{"compound": "bare Mo(110)", "system": "Mo atom (in Cl2Mo; bonded to 2 Cl, and to 4 Mo of the surface) of the adsorbed product of the step MoCl3* → MoCl2* + Cl* (earlier: MoCl5 dissociates at its bond to Cl, then the fragment gives Cl to the face), coverage 0.89 per nm²", "method": "RPBE ΔSCF on r2SCAN+rVV10 geometries", "remark": "its lab check passed, but had no case like this; the product may have lower forms; less sure for a transition metal in a compound", "Mo 3d5/2 XPS peak position on a Fermi-referenced binding-energy scale calibrated with one measured line [eV]": 227.40, "molybdenum 3d5/2 core-electron binding energy shift (ΔCEBE) from the same level in the substrate [eV]": -0.49}